First-principles data

Crystal  Symmetry  System  Functional  Angle between the c axis and the displacement of the defect Be atom [°]
wurtzite GaN  P63mc  P on N's site next to interstitial Be, charge +2, Cs symmetry, local vibrational mode: the 6th highest of 6, in a phonon gap  r2SCAN  46